First-principles data

formula & space group & functional & result \\
\hline
Li₆InN₃ & P6₃/m & r2SCAN & formation energy -0.2 eV per atom \\
SrCu₂Si₂ & I4/mmm & r2SCAN & shear modulus μ 62 GPa; Young's modulus 152 GPa \\